DFT results

Co2Pt2Cu3 (R3m, rhombohedral) | MACE-MPA-0 (machine-learned potential) | second-order elastic constant C44 54.37 GPa | νH 0.327 | longitudinal acoustic velocity (polycrystalline average) 4.621 km s⁻¹ | polycrystalline shear wave velocity 2.344 km s⁻¹ | Debye temperature derived from elastic moduli 331.9 K